Simulation summary

compound & symmetry & system & method & remark & result \\
\hline
KTl$_2$AgH$_4$ & Imm2, orthorhombic & - & r2SCAN & - & harmonic average of the effective mass of holes over crystal directions 0.475 m0; median optical transition energy 3.790 eV \\
InGa4P5 & R3m & - & LDA & - & harmonic average of the effective mass of holes over crystal directions 0.238 m0 \\
Ga$_2$S$_3$ & Cmc2$_1$, orthorhombic & sheet, 2-layer stack & r2SCAN+D3(BJ) & doubtful & harmonic average of the effective mass of holes over crystal directions 1.631 m0 \\
W$_3$Mo$_2$S$_7$Se$_3$ & Cm, monoclinic & - & LDA & - & harmonic average of the effective mass of holes over crystal directions 0.758 m0 \\
SnO$_2$ & P$\bar{3}$m1, trigonal & - & PBEsol+D3 & doubtful & harmonic average of the effective mass of holes over crystal directions 2.315 m0 \\
CaAlAsO & P6$_3$mc, hexagonal & - & r2SCAN & - & harmonic average of the effective mass of holes over crystal directions 0.347 m0 \\
NaLiH6Si4O12 & Cc & - & r2SCAN+D3(BJ) & doubtful & harmonic average of the effective mass of holes over crystal directions 9.223 m0 \\
Mg4In2AsPN8 & Pm & - & MS-B86bl & doubtful & harmonic average of the effective mass of holes over crystal directions 1.534 m0 \\
Ga$_2$SnI$_6$ & R3, rhombohedral & sheet, 1L nanosheet & LDA & - & harmonic average of the effective mass of holes over crystal directions 2.111 m0 \\
Sc2AsPO8 & Amm2 & - & revTPSS & doubtful & harmonic average of the effective mass of holes over crystal directions 3.786 m0 \\
Cs$_2$PtF$_4$Cl$_2$ & I4/mmm, tetragonal & - & PBEsol & - & harmonic average of the effective mass of holes over crystal directions 2.362 m0; Hill shear modulus 7.05 GPa; modulus of elasticity (Hill average) 18.03 GPa; c$_{11}$ 37.96 GPa; c$_{12}$ 9.56 GPa \\
Na$_3$Ba$_3$As$_2$Bi & P$\bar{6}$2m, hexagonal & - & PBEsol & - & harmonic average of the effective mass of holes over crystal directions 0.229 m0; Hill shear modulus 21.70 GPa; modulus of elasticity (Hill average) 52.71 GPa; c$_{11}$ 53.23 GPa; c$_{12}$ 14.91 GPa \\
Ag$_2$SiTe$_3$ & P2$_1$/c, monoclinic & - & PBEsol & doubtful & harmonic average of the effective mass of holes over crystal directions 0.565 m0 \\
Bi4Sb2Se4Te5 & Cm & sheet, 1 layer & LDA & - & harmonic average of the effective mass of holes over crystal directions 0.539 m0 \\
Mg$_2$BrI$_3$ & Pm, monoclinic & sheet, 2-layer stack & rVV10 & - & harmonic average of the effective mass of holes over crystal directions 0.530 m0 \\
Ba$_3$SiO$_5$ & P$\bar{4}$3m, cubic & - & r2SCAN+D3(BJ) & doubtful & harmonic average of the effective mass of holes over crystal directions 1.024 m0 \\
SnGeS$_2$Se$_2$ & Cm, monoclinic & sheet, 2-layer stack & LDA & - & harmonic average of the effective mass of holes over crystal directions 0.433 m0 \\
Rb$_2$H$_2$Te & C2/c, monoclinic & - & r2SCAN & doubtful & harmonic average of the effective mass of holes over crystal directions 3.195 m0 \\
Cs2SnBr2Cl2I2 & Fmmm & - & rSCAN & doubtful & harmonic average of the effective mass of holes over crystal directions 1.074 m0 \\
NaBa$_2$Sr$_2$Ta$_3$O$_{12}$ & Fmmm, orthorhombic & - & PBEsol & doubtful & harmonic average of the effective mass of holes over crystal directions 1.072 m0 \\
WMo$_2$S$_6$ & Cm, monoclinic & sheet, 4-layer stack & rVV10 & - & harmonic average of the effective mass of holes over crystal directions 0.826 m0 \\
Be$_2$SeTe & I$\bar{4}$2d, tetragonal & - & WC & - & harmonic average of the effective mass of holes over crystal directions 0.401 m0 \\
KGeTe$_3$ & P$\bar{1}$, triclinic & - & LDA & doubtful & harmonic average of the effective mass of holes over crystal directions 0.491 m0 \\
LiBa2Sr2B3N6 & Fmmm & - & PBEsol & - & harmonic average of the effective mass of holes over crystal directions 0.758 m0 \\